DFT results

Formula & System & Theory & Remark & Cl-Cl distance at the transition state (a bond that the reaction breaks) [Å] & Lower bound on the transition state's imaginary frequency [cm-1] \\
\hline
Ge(111) whose top-layer Ge atoms each carry one F & etch step Cl2(g) → Cl (on a further Ge) + Cl (on a further Ge), with the surface's Ge-Ge and Ge-Ge parted, and Ge-F formed (the first reaction of Cl2 near the Ge-Ge back bond of (*Ge)GeF3; once the site has reacted with 2 F2), simulation cell with a 1.25 nm² cross-section parallel to the surface & r2SCAN+rVV10 & an adsorbed atom starts beneath the surface & 2.36 & 107 \\